Computed values

- Pt2B (0001) (P6_3/mmc)/La2GeI2 (0001) (R-3m): r2SCAN+rVV10 minimum interfacial distance 2.78 Å, interface dipole Δ 0.94 eV
- I4/mmm Y2BiO2(101) on Pmmm KAuO2(011): r2SCAN+rVV10 minimum interfacial distance 2.13 Å, interface dipole Δ -1.02 eV
- Zr (10-10) (P6_3/mmc)/MgAl2C2 (10-11) (P-3m1): r2SCAN+rVV10 minimum interfacial distance 2.34 Å, interface dipole Δ 0.92 eV
- LaGa2 (0001) (P6/mmm)/GeSe (001) (Pnma): r2SCAN+rVV10 minimum interfacial distance 2.78 Å, interface dipole Δ -0.90 eV